Formula & Symmetry & Case & Method & Remark & Result \\
\hline
the transition state of the gas-phase reaction Hf(CH3O)3Cp + Si(OH)(CH3)(OSiH3)2 → Hf(OSi(CH3)(OSiH3)2)(CH3O)2Cp + CH3OH & - & singlet path; second reactant: a molecular model of a silanol beside a methyl; surface modeled: a low-k organosilicate & ωB97X-D3(BJ) & - & breaking Hf–O bond length 2.15 Å; Mayer bond order of the breaking Hf–O bond 0.62; breaking H–O bond length 1.15 Å; Mayer bond order of the breaking H–O bond 0.51; interatomic distance R(Hf-O) of the incipient bond 2.23 Å; Mayer bond order (MBO) of the Hf–O bond being formed 0.51 \\
polar orthorhombic (Pca21) HfO2 with Mg on 3.12% of the cation sites and compensating vacancies on 1.56% of the O sites & - & (001) film at +2% biaxial strain, one quasi-random Hf31MgO63 cell, single domain, axis 1 the long one and 3 along the polarization as counted from fluorite & DFT (LDA) & not checked against measurements & piezoelectric modulus e33 -1.91 C m⁻²; piezoelectric modulus e31 -2.16 C m⁻²; piezoelectric modulus e32 -1.58 C m⁻²; piezoelectric modulus e15 -0.43 C m⁻²; piezoelectric modulus e24 0.51 C m⁻² \\
3C-SiC (F-43m) with Bi on 0.926% of the C sites (4.5×10²⁰ cm⁻³) & - & periodic array of neutral dopants, at the undoped r2SCAN lattice, no spin-orbit coupling & TASK on r²SCAN geometries & not checked against measurements & spectral weight retained by the unfolded band at EF 68 %; Bi-derived fraction of the band at the Fermi level EF 3.2 %; Fermi-surface band character from the original atom on the dopant site, before substitution 0.3 % \\
GaN & P63mc & interstitial H at the ⟨a+c⟩ mixed TD, b = 1/3⟨11-23⟩, line direction [0001], slip plane (1-100), lowest-energy core found, one defect every 10.4 Å along the line & DFT-r2SCAN & this method missed its lab check in Si; may not be converged with the cell's size & defect–dislocation interaction energy at defect charge q = +1, with attraction counted as positive 2.32 eV; defect–dislocation interaction energy at defect charge q = -1, with attraction counted as positive 3.45 eV \\
amorphous multicomponent oxide with In, Ga and Zn cations in a mole ratio of 4:1:1 & - & In atom (bonded to 5 O; 3.08 Å from the defect) at an O vacancy (charge +2; the missing O was bonded to 3 In and 1 Ga; nearest metals In at 2.2 Å, In at 2.3 Å, In at 2.4 Å, Ga at 2.4 Å and In at 3.1 Å) & DFT-r2SCAN & not checked against measurements; a learned potential made the glass; without the cell's charged background, about 0.2 eV higher per unit of positive charge; with the core hole its sign may differ & initial-state ΔBE(In 1s) vs. the In mean in the defect-free film 0.11 eV; In 1s binding energy shift in the initial-state approximation, relative to the same atom without the defect 0.33 eV \\
hydrogen-passivated germanium (110) surface outside the reaction site & - & reaction SiH3Cl(g) → SiH3* + Cl* (dissociative adsorption) at two bonded surface atoms (bare Ge and bare Ge), surface supercell of 1.36 nm² & rev-vdW-DF2//r²SCAN+rVV10 & r2SCAN+rVV10 missed its lab check on barriers & Ea (relative to the adsorbed state) 0.57 eV; energy of the transition state above the separated reactants 0.25 eV; activation energy for the back reaction 1.49 eV; energetic span δE, max(Ej − Ei) with state j after state i 0.57 eV \\
an isolated pair of neutral O and As atoms & - & lowest electronic state found, relative to the separate atoms & scalar-relativistic PBE0 & not checked against measurements & interaction energy ΔE_int at 0.15 Å 8896.6 eV; interaction energy ΔE_int at 0.2 Å 5085.2 eV; interaction energy ΔE_int at 0.25 Å 3239.0 eV; interaction energy ΔE_int at 0.3 Å 2180.9 eV; interaction energy ΔE_int at 0.35 Å 1477.9 eV; interaction energy ΔE_int at 0.4 Å 1026.7 eV \\
gaseous Y(NH2)2 & - & name: diamidoyttrium & r²SCAN-D4//ωB97X-D3(BJ) & not checked against measurements & first vertical ionization energy 5.48 eV; adiabatic ionisation potential (AIP) 5.40 eV; VEA 0.54 eV; adiabatic electron affinity (EA_a) 0.59 eV; VDE (anion) 0.58 eV \\